Simulation summary

Task: estimate the RPBE on r²SCAN geometries result for Sn diffusion via vacancies in Ni2Al3 (space group P-3m1) (replacing aluminum, with an aluminum-site vacancy as its partner) (remark: not checked against measurements; an upper bound; activation energies built on it missed their lab check).
Answer: in-plane migration barrier, (001) plane 1.11 eV, E_m (3D), upper bound 1.56 eV and peak energy of the highest impurity–vacancy exchange step, measured from the most strongly bound impurity–vacancy pair 0.70 eV

Task: estimate the PBEsol on r²SCAN geometries result for Hf diffusion via vacancies in platinum dialuminide (space group Fm-3m) (replacing aluminum, with an aluminum-site vacancy as its partner) (remark: not checked against measurements; activation energies built on it missed their lab check).
Answer: activation energy for migration in three dimensions 1.00 eV and peak energy of the highest impurity–vacancy exchange step, measured from the most strongly bound impurity–vacancy pair 0.79 eV